Calculated properties

formula & case & method & remark & result \\
\hline
reaction NbH3Cp2(g) + 4 SiH3N(CH3)2(g) → NbSi2(s) + 2 cyclo[CH(SiH3)CHCHCHCH](g) + 4 CH3NCH2(g) + 13/2 H2(g) & - & CCSD(T) with measured sublimation enthalpies and rev-vdW-DF2's formation energy of the solid & - & reaction enthalpy at 298 K 4.39 eV \\
adsorbed CH$_3$C(CH$_2$)CH$_3$ on Al/Rh-terminated RhAl(110) & - & rev-vdW-DF2 & - & ΔE$_{ZPE}$ upon adsorption 0.03 eV; total net Bader charge summed over the adsorbate atoms -0.16 e; work function shift on adsorption at 1 adsorbate per 1.01 nm² -0.75 eV; highest unscaled harmonic adsorbate frequency ω$_{max}$ 3041 cm-1 \\
indium gallium oxide (amorphous, 3 In per 1 Ga) & In atom (bonded to 6 O; 3.90 Å from the defect) at interstitial H (charge -1; as H on metal; nearest metals Ga at 1.5 Å, Ga at 3.0 Å, In at 3.0 Å, Ga at 3.1 Å and Ga at 3.2 Å) & r²SCAN & not checked against measurements; a learned potential made the glass; usually not the lowest form at this charge; without the cell's charged background, about 0.2 eV higher per unit of positive charge; with the core hole its sign may differ & initial-state contribution to the In 1s binding energy shift from the average over In atoms in the defect-free film -0.23 eV; initial-state In 1s core-level shift (CLS) from the same atom's binding energy in the pristine structure -0.21 eV \\
SiH2(NHtBu)2 adsorbed on Si(100)-(2×1), with one OH and one H on each dimer, and every OH on the same side of the row & molecular adsorption, coverage 0.42 nm⁻² & HSE06-D3//r2SCAN+rVV10 & not checked against measurements & adsorption energy E$_{ads}$ (negative = exothermic) -1.03 eV \\